crystal; system; method; remark; result
gas-phase reaction Mo(acac)3 → Mo(CH3C(O)CHC(CH2)O)(acac)2 + H; acac: acetylacetonate; ωB97M(2)//PBE0-D3(BJ); not checked against measurements; molar reaction enthalpy at 298 K 347.5 kJ/mol
gas-phase oxidative addition of SiH4 to Pt(PF3)3 to form PtH(SiH3)(PF3)3; -; ωB97M-V//ωB97X-D3(BJ); this method missed its lab check on transition metals' reaction enthalpies; "ΔH of reaction at 298 K -45.8 kJ/mol; reaction free energy ΔG at 100 °C and 1 bar 14.2 kJ/mol; reaction free energy ΔG at 200 °C and 1 bar 30.3 kJ/mol; reaction free energy ΔG at 300 °C and 1 bar 46.2 kJ/mol; reaction free energy ΔG at 400 °C and 1 bar 62.0 kJ/mol"
gaseous GeBrI⁻; doublet, anion of: bromoiodogermylene; ωB97X-D3(BJ); -; "mode 1 harmonic frequency (3 modes sorted low to high) 71 cm^-1; mode 2 harmonic frequency (3 modes sorted low to high) 196 cm^-1; mode 3 harmonic frequency (3 modes sorted low to high) 234 cm^-1"
clean Cu(111); "isopropoxodimethylaluminium adsorbed on a full inhibitor layer of acetic acid (bound by AcOH → C2H3O2* + ½ H2; 6.7 per nm²), supercell area 1.48 nm², p_gas = 10 Pa"; transition-state theory on rev-vdW-DF2//r²SCAN+rVV10; "not checked against measurements; the inhibitors move aside, over an unknown barrier; with estimated vibrations"; log10(θ) at adsorption-desorption equilibrium for the intact molecule, 250 °C, reactions ignored -10.5